First-principles data

r²SCAN run on amorphous titanium lead oxide (Pb/(Ti+Pb) = 0.38) (remark: a learned potential made the glass) finished: static dielectric constant = 28.3
r²SCAN run on amorphous zinc silicon tungsten oxide (Si/(Zn+Si+W) = 0.26, W/(Zn+Si+W) = 0.2) (remark: a learned potential made the glass) finished: static dielectric constant = 9.77
r²SCAN run on a-B-Y-O (cation ratio B:Y = 68:32) (remark: a learned potential made the glass) finished: static dielectric constant = 8.54
r²SCAN run on amorphous H48B22N22C8 at 1.651 g/cm³ (remark: a learned potential made the glass) finished: static dielectric constant = 4.47
r²SCAN run on amorphous Ge34Si8S34Se24 (remark: a learned potential made the glass) finished: static dielectric constant = 11.6
r²SCAN run on a-S-Sb-Se-Ge (26 at.% Sb, 13 at.% Se and 12 at.% Ge, balance S) (remark: a learned potential made the glass) finished: static dielectric constant = 14.0
r²SCAN run on amorphous Ta39La30Nb16Zr15 oxide (remark: a learned potential made the glass) finished: static dielectric constant = 23.2
r²SCAN run on amorphous Hf57Lu43 oxide (remark: a learned potential made the glass) finished: static dielectric constant = 18.2
r²SCAN run on a-B-N-C (46 at.% N and 7 at.% C, balance B, 3.114 g/cc) (remark: a learned potential made the glass) finished: static dielectric constant = 9.34
r²SCAN run on amorphous Al45Si30Mg25 oxide (remark: a learned potential made the glass) finished: static dielectric constant = 7.43
r²SCAN run on amorphous silicon sodium potassium oxide (Na/(Si+Na+K) = 0.35, K/(Si+Na+K) = 0.15) (remark: a learned potential made the glass) finished: static dielectric constant = 6.24
r²SCAN run on amorphous silicon aluminum yttrium oxide (Al/(Si+Al+Y) = 0.35, Y/(Si+Al+Y) = 0.06) (remark: a learned potential made the glass) finished: static dielectric constant = 5.81